First-principles data

With PBEsol, we obtain for Fe2MnPt (P-6m2, hexagonal) a density of 11.60 g/cm^3, an average nearest-neighbor distance of 2.595 angstrom, a unit cell dimension a of 2.656 angstrom, a c-axis length of 8.475 angstrom and a mean interatomic distance between manganese and its 12 nearest neighbouring atoms of 2.615 angstrom.
With r2SCAN, we obtain for PtSiGe (P4/nmm, tetragonal) (1 + 1 superlattice) a density of 9.595 g/cm^3, an average nearest-neighbor distance of 2.525 angstrom, a unit cell dimension a of 4.134 angstrom, a c-axis length of 5.991 angstrom, a mean interatomic distance between silicon and its 4 nearest neighbouring atoms of 2.465 angstrom and a mean interatomic distance between germanium and its 4 nearest neighbouring atoms of 2.647 angstrom.
With HSE06, we obtain for ordered Ag2SiTe0.5S0.5Se2 (Pmc21, orthorhombic) (2 + 2 superlattice) a density of 5.261 g/cm^3, an average nearest-neighbor distance of 2.390 angstrom, a unit cell dimension a of 12.41 angstrom, a b of 7.323 angstrom, a c-axis length of 6.692 angstrom and a mean interatomic distance between sulfur and its 4 nearest neighbouring atoms of 2.481 angstrom.
With r2SCAN, we obtain for Cd2C3 (C2/m) a density of 5.731 g/cm^3, an average nearest-neighbor distance of 1.709 angstrom, a unit cell dimension a of 6.799 angstrom, a b of 3.969 angstrom, a c-axis length of 6.140 angstrom and a lattice parameter β (conventional cell) of 114.2 °.
With r2SCAN, we obtain for ordered Sr0.5Ca0.5Pt2Sb2 (P4mm, tetragonal) (1 + 1 superlattice) a density of 10.04 g/cm^3, an average nearest-neighbor distance of 2.798 angstrom, a unit cell dimension a of 4.681 angstrom, a c-axis length of 10.53 angstrom, a mean interatomic distance between strontium and its 18 nearest neighbouring atoms of 3.601 angstrom and a mean interatomic distance between calcium and its 18 nearest neighbouring atoms of 3.578 angstrom.
With r2SCAN, we obtain for ScNbC2 (P63/mmc, hexagonal) a density of 5.691 g/cm^3, an average nearest-neighbor distance of 2.257 angstrom, a unit cell dimension a of 3.232 angstrom, a c-axis length of 10.44 angstrom and a mean interatomic distance between carbon and its 6 nearest neighbouring atoms of 2.278 angstrom.
With r2SCAN, we obtain for InCu (P63/mmc, hexagonal) a density of 7.964 g/cm^3, an average nearest-neighbor distance of 2.585 angstrom, a unit cell dimension a of 4.176 angstrom, a c-axis length of 4.925 angstrom and a mean interatomic distance between indium and its 6 nearest neighbouring atoms of 2.707 angstrom.
Calculations on TaIr5 (Cmmm, orthorhombic) with r2SCAN yield a density of 21.44 g/cm^3, an average nearest-neighbor distance of 2.714 angstrom, a unit cell dimension a of 3.891 angstrom, a b of 11.66 angstrom, a c-axis length of 3.900 angstrom and a mean interatomic distance between tantalum and its 12 nearest neighbouring atoms of 2.745 angstrom.
Calculations on TiW2N (P4/nmm, tetragonal) with r2SCAN yield a density of 13.77 g/cm^3, an average nearest-neighbor distance of 2.201 angstrom, a unit cell dimension a of 3.104 angstrom, a c-axis length of 10.75 angstrom and a mean interatomic distance between titanium and its 5 nearest neighbouring atoms of 2.166 angstrom.
Calculations on YNiPtB2C (Cmmm, orthorhombic) (2 + 2 superlattice) with r2SCAN yield a density of 8.815 g/cm^3, an average nearest-neighbor distance of 1.888 angstrom, a unit cell dimension a of 5.207 angstrom, a b of 10.62 angstrom, a c-axis length of 10.25 angstrom and a mean interatomic distance between platinum and its 4 nearest neighbouring atoms of 2.227 angstrom.
Calculations on MgRuZn (Amm2, orthorhombic) with PBEsol yield a density of 7.266 g/cm^3, an average nearest-neighbor distance of 2.707 angstrom, a unit cell dimension a of 4.441 angstrom, a b of 2.746 angstrom, a c-axis length of 14.30 angstrom and a mean interatomic distance between ruthenium and its 12 nearest neighbouring atoms of 2.738 angstrom.
With HSE06, we obtain for Ba2SrMgSe2S2 (P2/m, monoclinic) (2 + 2 superlattice) a density of 4.346 g/cm^3, an average nearest-neighbor distance of 2.967 angstrom, a unit cell dimension a of 7.534 angstrom, a b of 4.353 angstrom, a c-axis length of 14.41 angstrom and a lattice parameter β (conventional cell) of 100.1 °.
With HSE06, we obtain for B2AsP (P-4m2, tetragonal) (3 + 3 superlattice) a density of 4.225 g/cm^3, an average nearest-neighbor distance of 2.004 angstrom, a unit cell dimension a of 3.283 angstrom, a c-axis length of 13.95 angstrom, a mean interatomic distance between phosphorus and its 4 nearest neighbouring atoms of 1.983 angstrom and a mean interatomic distance between arsenic and its 4 nearest neighbouring atoms of 2.041 angstrom.
With r2SCAN, we obtain for ordered Mo3Mg0.5Cd0.5 (P-4m2, tetragonal) (2 + 2 superlattice) a density of 9.217 g/cm^3, an average nearest-neighbor distance of 2.561 angstrom, a unit cell dimension a of 5.033 angstrom, a c-axis length of 10.13 angstrom, a mean interatomic distance between magnesium and its 12 nearest neighbouring atoms of 2.805 angstrom and a mean interatomic distance between cadmium and its 12 nearest neighbouring atoms of 2.835 angstrom.
With r2SCAN, we obtain for Ta6FeRu (Amm2, orthorhombic) (1 + 1 superlattice) a density of 15.77 g/cm^3, an average nearest-neighbor distance of 2.746 angstrom, a unit cell dimension a of 4.518 angstrom, a b of 6.429 angstrom, a c-axis length of 9.013 angstrom and a mean interatomic distance between ruthenium and its 8 nearest neighbouring atoms of 2.763 angstrom.
With r2SCAN, we obtain for MgCuAgSnTe4 (P2, monoclinic) (2 + 2 superlattice) a density of 5.405 g/cm^3, an average nearest-neighbor distance of 2.685 angstrom, a unit cell dimension a of 6.313 angstrom, a b of 12.68 angstrom, a c-axis length of 6.334 angstrom and a lattice parameter β (conventional cell) of 90.05 °.